## HfZr$_4$C$_4$ (hafnium zirconium carbide) (I4/m)
r2SCAN results
average Bader volume per Hf atom: 17.9 Å^3
average Bader volume per Zr atom: 13.1 Å^3
average Bader volume per C atom: 15.0 Å^3

## Ti$_5$VRu$_4$ intermetallic (P4/mmm)
r2SCAN results
G: 104 GPa
modulus of elasticity: 265 GPa
negative ratio of transverse to axial strain: 0.27
crystal density: 7.84 g/cm3
hydrostatic bulk modulus: 195 GPa
A^U: 0.22

## SrMgInAl2 (Imm2)
r2SCAN results
remark: metallic, and in good metals electrons carry most of the heat
electronic thermal conductivity from the Wiedemann–Franz law at room temperature: 48 W/mK
K/G: 1.30
longitudinal acoustic velocity: 5.13 km s⁻¹
shear sound velocity: 3.16 km s⁻¹
v$_m$: 3.48 km s⁻¹
Debye temperature T$_D$: 355 K
amorphous limit of the lattice thermal conductivity: 0.75 W/mK

## Sc$_3$Ni$_8$Sb (scandium nickel antimonide) (R3m)
r2SCAN results
occupation n_5p per Sb atom: 3.7
occupied Sb 5p band center relative to the Fermi level: -4.64 eV

## K(H$_2$)(SH) (Pmc2$_1$)
r²SCAN+rVV10 shifted to the HSE06 gap results
long-wavelength refractive index: 1.59
high-frequency dielectric constant: 2.54
RI at 589 nm: 1.63
long-wavelength refractive-index anisotropy: 0.072
birefringence at 589 nm: 0.078
Abbe's number: 26

## Na$_3$Cr$_3$SiSe$_8$ (R$\bar{3}$m)
r2SCAN results
shortest Si–Se bond length: 2.49 Å
shortest Cr–Se bond length: 2.55 Å
shortest Na–Se bond length: 2.97 Å

## Bi2O(PO4) (C2/c)
r2SCAN results
E$_f$: -1.77 eV/atom

## Ag2SbPS4 (Cm)
r2SCAN results
mean Bader charge on silver atoms: 0.41 e
mean Bader charge on antimony atoms: 1.25 e
mean Bader charge on phosphorus atoms: 0.92 e
mean Bader charge on sulfur atoms: -0.75 e